DFT results

r²SCAN gives GaVO4 [C2/m, #12] (remark: doubtful) an average electron effective mass of 1.86 m_e.